Computed values

Crystal	Space group	Functional	Remark	SiC–SiGe mixing energy (F-43m endmembers as reference) [meV/atom]
Si2GeC	P-4m2	AM05	doubtful: it includes the strain energy of another functional's geometry	414.1
Si4GeC3	P-43m	GGA-PBEsol	-	391.3